Calculated properties

SnSe on SnS
functional: HSE06 with r2SCAN's spin-orbit shift
calculated lower sheet's gap: 2.126 eV
calculated upper sheet's gap: 1.510 eV